| Crystal | Space group | Method | Remark | Mixing energy relative to CaAl2O4 and CaIn2O4 in the P21/m structure [meV atom⁻¹] |
|---|---|---|---|---|
| Ca2AlIn3O8 | Pm | DFT (LDA) | doubtful: the cell and its end members may not have kept one structure | 35.37 |